Simulation summary

r2SCAN run on L12 Pd3Sn finished: states at the Fermi level per eV per atom of its element (Pd 4d) = 0.21, states at the Fermi level per eV per atom of its element (Sn 5s) = 0.055, states at the Fermi level per eV per atom of its element (Sn 5p) = 0.074
r²SCAN+rVV10 run on C8H7CoNO5 [P-1, no. 2] finished: nearest neighbours (H–O) = 0.98 Å, nearest neighbours (N–H) = 1.02 Å, nearest neighbours (H–C) = 1.08 Å, nearest neighbours (C–O) = 1.26 Å, nearest neighbours (C–C) = 1.39 Å, nearest neighbours (Co–O) = 1.99 Å
r2SCAN run on Th6Mn23-type Yb6Fe23 [Fm-3m, no. 225] finished: states at the Fermi level = 1.24 per eV per atom
r2SCAN run on LaPdAuZn [R3m, no. 160] finished: unscreened plasma energy of free electrons = 4.95 eV, least unscreened plasma energy over polarisations = 3.62 eV, lowest plasmon = 9.01 eV, plasmonic quality −ε1/ε2 at 633 nm = 0.71, sunlight absorbed by an opaque piece = 37 %, daylight through a 10 nm film = 42 %
r²SCAN+U run on Na2ScMoO4 [P2/m, no. 10] finished: net moment = 0.00 μB per atom
r²SCAN+U run on MnNbO4 [C2/m, no. 12] finished: shear modulus = 50.4 GPa, Young's modulus = 135 GPa, Poisson ratio = 0.35, density = 4.56 g/cm³, hydrostatic bulk modulus = 142 GPa, universal anisotropy index = 0.68 [measured: MnNbO4 (rutile, P42/mnm): density 5.02 g/cm³ (293 K, pycnometry)]
HSE06 run on YCrBr6 [C2] finished: sizes of the largest moments within atomic spheres (Cr) = 2.93 μB
r2SCAN run on La2IrCu [P21/m] finished: mean Bader charge (La) = 1.31 e, mean Bader charge (Ir) = -1.82 e, mean Bader charge (Cu) = -0.80 e
r2SCAN run on Na4Ce3NdS8 [R-3m, no. 166] finished: electron mass (in the ab plane) = 2.7 m_e, electron mass (along c) = 1.9 m_e
r2SCAN run on LaHf2N3 [P-3m1, no. 164] finished: reflectance (450 nm) = 8 %, reflectance (550 nm) = 56 %, reflectance (633 nm) = 72 %, reflectance (650 nm) = 74 %
r²SCAN+rVV10 run on K4ZrTe4 [P42/nmc, no. 137] finished: distance to the next valence band = 0.09 eV
r2SCAN run on Nb2RuAu [I4/mmm] finished: interband ε2 (3 eV) = 20, interband ε2 (5 eV) = 11
r2SCAN run on AlSnAsO6 [P-31c, no. 163] finished: calculated least direct gap with spin-orbit coupling = 2.66 eV
r2SCAN run on Sc4C2SbTe [P-6m2, no. 187] finished: field gradient Vzz (C) = 0.33 ×10²¹ V/m², field gradient's asymmetry (C) = 0.00, field gradient Vzz (Sb) = -33.4 ×10²¹ V/m², field gradient's asymmetry (Sb) = 0.00, quadrupole coupling size (Sb) = 438 MHz, highest NQR line (Sb) = 131 MHz
r²SCAN+rVV10 run on Sr2RhPd3Bi4 [P-4m2, no. 115] finished: width of hyperbolic range = 0.00 eV, mean interband ε2 from 800 to 2500 nm = 30
r²SCAN+U shifted to the HSE06 gap run on MgV8(PO4)12 [P1, no. 1] finished: refractive index at 589 nm (at 17° from b) = 2.28, refractive index at 589 nm (at 23° from c) = 2.32, refractive index at 589 nm (at 27° from a) = 2.49
r2SCAN run on Y4AuZn3 [P4/mmm, no. 123] finished: shear modulus = 37.8 GPa, Young's modulus = 96.3 GPa, Poisson ratio = 0.27, density = 6.84 g/cm³, hydrostatic bulk modulus = 71.1 GPa, universal anisotropy index = 0.34
r2SCAN run on Ca2Ir4SnGe3 [P-4m2, no. 115] finished: states at Fermi level with spin-orbit coupling = 0.39 per eV per atom
r2SCAN run on FePt6Sn [P4/mmm, no. 123] finished: log moment slope with log volume = 0.25, hydrostatic bulk modulus = 233 GPa
r2SCAN run on Hf3RhPd2Al3 [P-62m] finished: quadrupole coupling size (Al) = 4.28 MHz, highest NQR line (Al) = 1.18 MHz
r²SCAN+rVV10 run on RbHPo [Amm2, no. 38] finished: states at the Fermi level = 0.47 per eV per atom
r²SCAN+rVV10 run on K3InSe3 [C2/m, no. 12] finished: electrons per atom (filled shells, K 3p) = 6.0, band centre from the valence band top (filled shells, K 3p) = -13.18 eV, electrons per atom (filled shells, In 5s) = 1.0, band centre from the valence band top (filled shells, In 5s) = -5.41 eV, electrons per atom (filled shells, In 5p) = 1.7, electrons per atom (filled shells, Se 4p) = 5.0
r2SCAN run on Ti6Zn2CN [Fm-3m, no. 225] finished: field gradient Vzz (N) = 0.00 ×10²¹ V/m²
HSE06 run on KPaSb2 [R-3m] finished: calculated least direct gap = 1.61 eV, calculated band gap with spin-orbit coupling = 1.15 eV, calculated least direct gap with spin-orbit coupling = 1.53 eV
r²SCAN+rVV10 shifted to the HSE06 gap run on Na2InAlTe4 [I-4, no. 82] finished: refractive index at long wavelengths = 2.42, electronic permittivity = 5.84, refractive index at 589 nm = 2.66, birefringence at long wavelengths = 0.081, birefringence at 589 nm = 0.058, onset of direct absorption at 1 per μm = 2.69 eV
r2SCAN run on Ni2RuZn [P4/mmm, no. 123] finished: quadrupole coupling size (Ru) = 7.59 MHz, highest NQR line (Ru) = 2.28 MHz, field gradient Vzz (Zn) = -2.15 ×10²¹ V/m², field gradient's asymmetry (Zn) = 0.00, quadrupole coupling size (Zn) = 6.34 MHz, highest NQR line (Zn) = 1.90 MHz
r2SCAN run on SrPd2Ga3 [P6/mmm, no. 191] finished: electrons per atom (filled shells, Pd 4d) = 9.3, band centre from the Fermi level (filled shells, Pd 4d) = -3.30 eV, electrons per atom (filled shells, Ga 4s) = 1.1, band centre from the Fermi level (filled shells, Ga 4s) = -6.69 eV, electrons per atom (filled shells, Ga 4p) = 2.3, band centre from the Fermi level (filled shells, Ga 4p) = -3.16 eV
r2SCAN run on TiPd2Zn [I4/mmm, no. 139] finished: states at the Fermi level per eV per atom of its element (Ti 3d) = 0.84, states at the Fermi level per eV per atom of its element (Pd 4d) = 0.11, states at the Fermi level per eV per atom of its element (Zn 3d) = 0.004
r²SCAN+U run on YMn3(BO3)4 [R3, no. 146] finished: mean Bader basin volume (Y) = 12.4 Å³, mean Bader basin volume (Mn) = 8.0 Å³, mean Bader basin volume (B) = 1.5 Å³, mean Bader basin volume (O) = 13.0 Å³
r²SCAN+U+rVV10 run on Cs3KMn2Cl8 [P-3m1, no. 164] finished: nearest neighbours (Mn–Cl) = 2.30 Å, nearest neighbours (K–Cl) = 2.94 Å, nearest neighbours (Cs–Cl) = 3.28 Å
r2SCAN run on Ca3Ag11 [Immm, no. 71] finished: states at the Fermi level per eV per atom of its element (Ca 3d) = 0.34, states at the Fermi level per eV per atom of its element (Ag 4d) = 0.032
r²SCAN+rVV10 run on Rb3PrTb2Te6 [C2/m, no. 12] finished: mean electron mass = 0.49 electron masses